Simulation summary

ZrSSe (S-Zr-Se from the top) on ZrSe2 halfway between AbC AcB and AbC BaC stacking, stacking written from the bottom layer up, anion sites capitalized, lattice mismatch fully accommodated by strain by optB86b-vdW (remark: not checked against measurements; sensitive to the choice of valence shells) -> energy referenced to the AbC AcB stacking order 14.56 meV per unit cell, interlayer gap Δz between the interfacial atomic planes 3.160 Å
antiparallel bilayer of CdI2-type CaCl2 midway between AbC AcB and AbC BaC stacking, anion positions in capital letters, lowest atomic plane first by rev-vdW-DF2 (remark: not checked against measurements) -> energy referenced to the AbC AcB stacking order 15.52 meV per unit cell, interlayer gap Δz between the interfacial atomic planes 3.092 Å
antiparallel bilayer of MgCl2 on SnS2 with its upper layer shifted 1/6 of the cell's long diagonal from AbC CbA stacking, upper-case anion and lower-case cation sites, lettered from below, strained to a common lattice, AbC AcB located at 1/3 by r2SCAN+rVV10 (remark: not checked against measurements) -> energy referenced to the AbC AcB stacking order 33.70 meV per unit cell, interlayer gap Δz between the interfacial atomic planes 3.490 Å, Δφ (electrostatic potential in vacuum, above minus below) 51.6 mV
HfSSe/HfS2 heterobilayer (top/bottom) in AbC/BaC stacking, upper layer S-Hf-Se bottom to top, stacking written from the bottom layer up, anion sites capitalized, lattice mismatch fully accommodated by strain by HSE06-D3(BJ) on r2SCAN+rVV10 geometries (remark: not checked against measurements; sensitive to the layer spacing, which this method didn't relax) -> energy referenced to the AbC AcB stacking order -1.20 meV per unit cell